DFT results

Calculations on YBiO2Cl2 [P21/m] with r2SCAN+D4 yield a density of 6.04 g/cm3 and a decomposition energy (negative if stable) of -6 meV/atom.